First-principles data

- cubic diamond (carbon), substitutional germanium atom next to a substitutional nitrogen atom (GeC–NC): r2SCAN transition level above valence band (+1/0) 2.94 eV, transition level above valence band (0/-1) 3.83 eV
- monoclinic HfO2 in P21/c, Si on Hf's site next to W on Hf's site: HSE06 (remark: some electrons of Si_Hf–W_Hf(-3) may be the host's own) transition level above valence band (-2/-3) 5.53 eV, transition level below conduction band (-2/-3) 0.16 eV, transition level above valence band (-3/-4) 5.65 eV, transition level below conduction band (-3/-4) 0.04 eV
- K2Ca6Si4O15 in P2/c, interstitial Si: r²SCAN with HSE06 band edges transition level above valence band (-2/-4) 6.44 eV, transition level below conduction band (-2/-4) 0.22 eV
- orthorhombic Hf₂N₂S in #71, aluminum on the hafnium site (AlHf): r²SCAN with HSE06 band edges (remark: further charges may be stable) transition level above valence band (+3/-1) 0.24 eV, transition level below conduction band (+3/-1) 2.96 eV
- ZnTa2O6 in Pbcn, Li on Zn's site: DD-RSH-CAM transition level above valence band (0/-1) 1.66 eV, transition level below conduction band (0/-1) 4.09 eV
- HoAl3(BO3)4 in R32, Zr on Ho's site: HSE06 (remark: 4f levels left out) transition level above valence band (-2/-3) 7.35 eV, transition level below conduction band (-2/-3) 0.18 eV
- tungstenite (tungsten(IV) sulfide) in #194, fluorine on the sulfur site (FS): r²SCAN+rVV10 with HSE06 band edges transition level above valence band (+1/0) 0.63 eV, transition level below conduction band (+1/0) 1.03 eV, transition level above valence band (0/-1) 1.43 eV, transition level below conduction band (0/-1) 0.23 eV
- monoclinic Ba₂CaUO₆ in #12, fluorine on the oxygen site (FO), atomic position 4i: 0.27, 0, 0.19: r²SCAN with HSE06 band edges transition level above valence band (+1/0) 2.72 eV, transition level below conduction band (+1/0) 1.39 eV